First-principles data

formula; space group; theory; result
Li₂Mg₂US₆; No. 12; r²SCAN; average volume per atom 20 Å³ per atom
RbCoH₄; No. 12; r²SCAN; "energy above the hull (EAH) 94 meV/atom; E_coh per atom 2.55 eV per atom; density 3.35 g/cm³"
Ni₂CoTeO₆; No. 146; r²SCAN+U; energy offset ΔE to the next same-spin valence band 0.00 eV
K4Ag3F10; I4/mmm; r²SCAN; "average atomic basin volume of potassium from Bader analysis 20.4 Å³; average atomic basin volume of silver from Bader analysis 14.0 Å³; average atomic basin volume of fluorine from Bader analysis 15.7 Å³"